First-principles data

| crystal | symmetry | functional | G-modulus [GPa] | Young modulus [GPa] | experimental value |
|---|---|---|---|---|---|
| Li2MnF6 | P42/mnm | r²SCAN+U | 33 | 84 | - |
| Ba2ZnAs2 | Ibam | r2SCAN | 22 | 55 | - |
| NTaTi | No. 129 | PBEsol | 98 | 259 | - |
| CoCu2O3 | No. 59 | r2SCAN | 48 | 126 | - |
| Ca4Hg3Bi | I4/mmm | r2SCAN | 23 | 58 | - |
| C4Hf3Mo | No. 166 | r2SCAN | 202 | 485 | - |
| WC-type tantalum nitride | - | r2SCAN | 258 | 624 | TaN (hcp): Young's modulus 575.6 GPa |
| Bi3Ni2 | No. 167 | r2SCAN | 34 | 90 | - |
| Mn2O8V3 | No. 29 | r²SCAN+U | 47 | 128 | - |
| spinel tin nitride | No. 227 | r2SCAN | 107 | 270 | shear modulus 64 GPa (γ, spinel, nanoindentation) |
| AuGeTe | No. 31 | r²SCAN+rVV10 | 15 | 40 | - |
| BaO7Te3 | No. 14 | r2SCAN | 20 | 50 | - |
| Ni2Y3Zn9 | No. 71 | r²SCAN+rVV10 | 36 | 96 | - |
| Cd2HgMgSe4 | No. 121 | r2SCAN | 15 | 42 | - |
| Ge3Ni5Y | No. 62 | r2SCAN | 57 | 152 | - |
| Bi17O33W3 | No. 1 | r²SCAN+U | 26 | 65 | - |
| NbRh6Zr | No. 194 | r2SCAN | 129 | 330 | - |
| HgSnSr | No. 186 | r²SCAN+rVV10 | 28 | 70 | - |
| TlZn3GaO6 | R3m | r2SCAN | 46 | 127 | - |
| Co3MnNa3O8 | No. 166 | r²SCAN+U | 84 | 208 | - |
| HfInPt2 | No. 225 | r2SCAN | 31 | 88 | - |
| N2SiZr4 | No. 63 | r2SCAN | 102 | 258 | - |
| CdCuMg14O16 | No. 47 | r²SCAN+U | 116 | 282 | - |
| Au2GaInO4 | No. 164 | r2SCAN | 43 | 118 | - |
| BaCdO2 | No. 62 | r2SCAN | 40 | 105 | - |
| InTcTi2 | No. 123 | r2SCAN | 77 | 198 | - |
| Ge3Mg2O8 | No. 12 | r2SCAN | 65 | 171 | - |
| Sr3Ir2Sn2 | Pbcm | r²SCAN+rVV10 | 32 | 82 | - |
| Rh5Y4Zr | No. 123 | r2SCAN | 38 | 103 | - |
| BiSb2Se3 | No. 164 | r²SCAN+rVV10 | 21 | 52 | - |
| As2CaCeO8 | No. 119 | r²SCAN+rVV10 | 48 | 128 | - |
| Sc5Sb4S | I4/mmm | r²SCAN+rVV10 | 45 | 114 | - |